First-principles data

## KBiMgBr6 in P312
r²SCAN+rVV10 results
hole effective mass mh* in the (001) plane: 7.3 m_e
c-axis hole effective mass: 6.0 m_e

## C₁₂H₈N₄NiO₂ in #14
r²SCAN+rVV10 results
mh* (⊥ bc plane): 2.2 m_e
c-axis hole effective mass: 30 m_e
hole mass along the b-axis: 31 m_e

## Br6 K2 Mn1 Tl1 in #2
r²SCAN+U+rVV10 results
effective mass of holes at 11° to the b-axis: 1.2 m_e
effective hole mass along a direction tilted 11° from the normal to the b–c plane: 2.5 m_e

## rubidium tetrachlorozincate in #62
r²SCAN+rVV10 results
hole mass along the b-axis: 0.61 m_e
hole eff. mass (a direction): 9.4 m_e
c-axis hole effective mass: 12 m_e

## C₁₄H₁₂Cl₆Si₂ in #2
r²SCAN+rVV10 results
effective mass of holes at 18° to the b-axis: 4.2 m_e
hole effective mass mh* at 17° to the [101̄] axis: 7.6 m_e

## inverse spinel magnesium ferrite in #74
r²SCAN+U results
c-axis hole effective mass: 1.1 m_e
hole eff. mass (a direction): 1.6 m_e
hole mass along the b-axis: 3.4 m_e

## Cu1 K2 S4 V1 in #70
r²SCAN+rVV10 results
hole eff. mass (a direction): 0.90 m_e
hole mass along the b-axis: 2.9 m_e
c-axis hole effective mass: 10 m_e

## ordered Cs₀.₂₅Rb₀.₂₅Na₀.₅Cl in #10
r²SCAN+rVV10 results
hole effective mass mh* at 2° to the [101] axis: 1.3 m_e
hole mass along the b-axis: 5.5 m_e
hole effective mass mh* at 5° to the [101̄] axis: 16 m_e

## Cr1 F1 Li1 O3 in #12
r2SCAN results
hole mass along the b-axis: 6.0 m_e
hole eff. mass (6° from a): 11 m_e

## Lu(NO3)(OH)2 in P21
r²SCAN+rVV10 results
hole eff. mass (a direction): 7.3 m_e
hole mass along the b-axis: 8.0 m_e
mh* (⊥ ab plane): 23 m_e

## Cd1 Cl2 I1 In1 in #11
r²SCAN+rVV10 results
mh at 15° to the (001) plane normal: 0.95 m_e
hole mass along the b-axis: 1.1 m_e
hole eff. mass (15° from a): 2.9 m_e

## Bi1 Cs2 Rb4 Sb1 in #187
r²SCAN+rVV10 results
hole effective mass mh* in the (001) plane: 2.7 m_e
c-axis hole effective mass: 2.4 m_e